- C2H2(a) → CHC(a) + H(a) on HfN(100)-Hf/N: rev-vdW-DF2 carbon-hydrogen distance in the activated complex (bond being broken) 1.63 Å, ν‡ (magnitude of the imaginary frequency, fixed slab) 869 cm-1, transition-state net Bader charge of the adsorbate -1.27 e, zero-point energy correction to the forward activation energy -0.16 eV
- gas-phase electron-impact dissociative ionization e + ZnClBr → ZnBr⁺ + Cl + 2e: PBE0-D3(BJ)//ωB97X-D3(BJ) (remark: not checked against measurements) thermodynamic energy threshold E_thr at 0 K 13.01 eV